crystal	space group	method	density of states at the Fermi energy [per eV per atom]
Y3IrAg2In3	P-62m	r2SCAN	0.70
Sr6Ag2Ga	Fmmm	r2SCAN	0.68
Y2Rh4GaSi3	P-4m2	r2SCAN	0.57
Rb2CdNpO6	Fm-3m	r2SCAN	0.46
Ga2Ti7O6	C2/m	r2SCAN	0.33
Pd6AuGe	P4/mmm	r2SCAN	0.69
LuCuSn	P6_3mc	r2SCAN	0.12
La2CuN2F2	I4/mmm	r2SCAN	0.11
PuAm2O6	P-3m1	r2SCAN+U	0.58
YPt7Si2	I4/mmm	r2SCAN	0.27
Sc4FePd3	P4/mmm	r2SCAN	0.70
Hg5Tl2Te	Cm	r2SCAN	0.063
VNiB	Cmcm	r2SCAN	0.61
Hf2Pt3Zn	P4mm	r2SCAN	0.30
Hf3Co2Rh	Cmmm	r2SCAN	0.48
Sc6NbAl5	Immm	r2SCAN	0.58
LiYb3Cd2	P-3m1	r2SCAN	1.09
half-Heusler ZrCoSn	-	r2SCAN	1.01
Sb16S3	R-3m	r2SCAN+rVV10	0.11
Li2Pd3B	P4_332	r2SCAN	0.36
ZrTiSe	P4/nmm	r2SCAN	0.47
Ca3Ce2UAs6	C2/m	r2SCAN+rVV10	0.89
HoCo3Ga2	P6/mmm	r2SCAN	0.55
Sr3Pd6Al2	Im-3m	r2SCAN	0.40
silver hollandite (AgMn4O8)	-	r2SCAN+U	0.34
LaRhC2	P41	r2SCAN	0.063
Ba4Nb3O12	P6_3mc	r2SCAN	0.34
MoMn2Ni9	P4/mmm	r2SCAN	0.53
HfNbNi14	P4/mmm	r2SCAN	0.69
CrFe3Pd6	P2_1/m	r2SCAN	0.66
Yb2Cu4As3	P-62m	r2SCAN	0.45
Pt5Ag6	C2/m	r2SCAN	0.53